* VSb3Te8 (#166): vdW-DF2 ΔH_f -0.1 eV per atom
* Ni4PdCo2Ru (#115): PBEsol crystal density 10.29 g/cm³, mean nearest-neighbour distance 2.494 Å, a-axis length 3.570 Å, c 7.094 Å, mean distance between the ruthenium site and the 12 closest atoms 2.498 Å
* Cd5TiSc4 (#123), +0.5% biaxial strain in the (110) plane: PBEsol+DMFT largest persistent d-electron local moment in the paramagnet 0.811 μ_B, maximum instantaneous local moment of a d shell 1.915 μ_B, m*/m_band 1.222
* Cu2Cr (#139): MACE-MPA-0 (machine-learned potential) (remark: not the ground state) c44 82.91 GPa, Poisson's ratio from the Hill-averaged bulk and shear moduli 0.387, polycrystalline longitudinal sound velocity 4.701 km s⁻¹, v_t (polycrystal) 2.018 km s⁻¹, Debye temperature from elastic constants 296.9 K
* Mo6AlNb (#123): PBEsol density of states within about 0.2 eV of the Fermi energy 0.851 states/eV per atom
* CoFe2B2 (#127): PBEsol ΔH_f -0.3 eV per atom
* Ga2Cu2La (#129): PBEsol incompressibility 96 GPa
* Al3In3P4As2 (#156), +3% biaxial strain in the (0001) plane: DD-r2SCANH calculated band gap E_g 1.8 eV